DFT results

electron-impact polar dissociation of VH gas to H⁻ + V⁺
functional: B2GP-PLYP-D3(BJ)//ωB97X-D3(BJ)
remark: not checked against measurements
thermochemical reaction threshold ΔE(0 K): 8.45 eV